DFT results

Q: What does r²SCAN give for Na3CsS2 in P-4m2, #115?
A: The mean electron mass is 0.33 m_e.